Calculated properties

InGaZnO4 (amorphous, quench rate = 3 K/ps), Zn atom (bonded to 4 O at 1.93 to 2.13 Å), sample 1, generated by quenching, no defect introduced; LAK on r2SCAN geometries (remark: such values missed their lab check; a learned potential made the glass); C_Q (e²qQ/h) of ⁶⁷Zn: 28.1 MHz